First-principles data

- Pt2PdNi6 (P42/mnm): PET-OMat-S (machine-learned potential) volume 12.5 Å³ per atom
- Cu3AsS4 (P-43m, #215), V_S⁰ center, 32-site supercell, all Δμ = 0 relative to the elemental phases: GGA-PBEsol defect formation energy 1.05 eV
- WCr, (001) film, about 13 Å thick ({110} on the underlying cubic axes), with Mn for the outermost Cr: GGA-PBEsol density of states within about 0.2 eV of the Fermi level 0.835 states/eV per atom, spin polarisation near the Fermi level -2.73 %
- Ba3La4O9 (barium lanthanum oxide) (R3, #146), P_O center (site 3 of 3), 1 out of 18: r2SCAN meta-GGA net spin moment of the cell 1 μB, largest spin moment on one atom 0.624 μB
- HgCd5S3Se3 (Cm, #8), Zn_Cd center (site 1 of 5), 1 out of 15: TM (remark: doubtful: it includes the strain energy of another functional's geometry) substitution energy -0.25 eV
- Mg5Ni intermetallic (P-62m, #189), V_Mg⁰ center (next to 9 Mg and 3 Ni), supercell size: 36 atoms: MS-B86bl density of states within about 0.4 eV of the Fermi level 0.473 states/eV per atom
- YInV2O8 (yttrium indium vanadium oxide) (I-4m2, #119), (100) surface, 7.0 Å thick film: r2SCAN meta-GGA electron affinity 4.62 eV
- pyrite-type PtN2, Nb_Pt center, 1 out of 8: r2SCAN-L (remark: doubtful: it includes the strain energy of another functional's geometry) substitution energy -0.70 eV
- Mg4VO5 (magnesium vanadium oxide) (I4/m, #87), (001) surface, 6.4 Å thick film: r2SCAN meta-GGA (remark: not the ground state) surface energy 1.14 J/m²
- Fe3Ni (R-3m): r2SCAN+rVV10 density of states within about 0.2 eV of the Fermi level 0.541 states/eV per atom, mean Fermi velocity 4.752 10⁵ m/s, spin polarisation near the Fermi level -51.31 %, largest spin moment on one atom 2.852 μB
- Mg3PdAl3Ge2 (magnesium palladium aluminum germanide) (P-62m, #189), (10-10) surface, 17.5 Å thick film: PET-OMat-S (machine-learned potential) surface energy 0.80 J/m²
- TaVN (tantalum vanadium nitride) (P3m1, #156): r2SCAN meta-GGA density of states within about 0.4 eV of the Fermi level 0.530 states/eV per atom
- Ti2W2Co3PtSi8 (C2/m): r2SCAN meta-GGA mean distance from Pt to its 6 nearest neighbours 2.498 Å, mean distance from Co to its 6 nearest neighbours 2.377 Å
- Ni3PtGeSi3 (R3, #146), As_Ge center, 1 out of 4: SG4 (remark: doubtful: it includes the strain energy of another functional's geometry) substitution energy 0.55 eV
- TiMo3Se8 (titanium molybdenum selenide) (Pmm2, #25), As_Se center (site 3 of 4), 1 out of 16: r2SCAN meta-GGA (remark: doubtful: it includes the strain energy of another functional's geometry) substitution energy 1.54 eV
- Ti4NiZn (P4/mmm): HISS theoretical band gap 0.00 eV
- Sr5S4Se (C2/m): MACE-MPA-0 (machine-learned potential) bulk modulus 46 GPa
- RbSrCl3 (rubidium strontium chloride) (Pnma, #62): r2SCAN meta-GGA (remark: doubtful) hole mass (harmonic mean over directions) 1.742 m_e
- MgNiSi (magnesium nickel silicide) (P4/nmm, #129), (100) surface, 3.8 Å thick film: HSE06 hybrid DFT (remark: doubtful: it includes the strain energy of another functional's geometry) surface energy 1.28 J/m²
- Lu2Sc2CS3 (Cmmm): r2SCAN meta-GGA density 6.441 g/cm³, mean distance to the nearest neighbour 2.501 Å, lattice constant a 7.491 Å, lattice constant b 10.37 Å, lattice constant c 3.639 Å, mean distance from Sc to its 6 nearest neighbours 2.616 Å
- CaZnGe (calcium zinc germanide) (P6_3/mmc, #194), (11-20) surface, 4.2 Å thick film: vdW-DF3-opt1 (remark: doubtful: it includes the strain energy of another functional's geometry) surface energy 1.08 J/m²
- LiScPb2O6 (R3), neutral O interstitial, 40-atom cell, from the pure elements: HSE06 hybrid DFT (remark: doubtful: it includes the strain energy of another functional's geometry) defect formation energy 1.59 eV
- TiIrCo2 intermetallic (P4/mmm, #123), Zr_Ti center, 1 out of 8: r2SCAN meta-GGA substitution energy 0.50 eV
- In3Ga3SSe5, Ge substituting for Ga (next to 1 In, 2 S and 1 Se) in a sheet, 1 in 9: r2SCAN+rVV10 theoretical widest gap near the Fermi level 1.019 eV, theoretical gap between filled and empty levels 0.000 eV